First-principles data

At the DFT (PBEsol) level, AgCuSn2 (P4/mmm) shows a minimum optical phonon frequency ω_min at the Γ point (imaginary modes negative) of 28.97 cm^-1.
According to rev-vdW-DF2, In4AsBi3 (P-43m) has a minimum optical phonon frequency ω_min at the Γ point (imaginary modes negative) of 18.24 cm^-1.
At the PET-OMAD-S (machine-learned potential) level, beryllium zinc lead arsenide (BeZnPb2As4) (I-42m) shows an E_form of 0.03 eV atom⁻¹.
According to BEEF-vdW, HfO2 (P42/nmc) (-1.2% biaxial strain in the (001) plane) has a strain energy of 6.124 meV per atom and an average in-plane stress (tensile positive) of -6.932 GPa.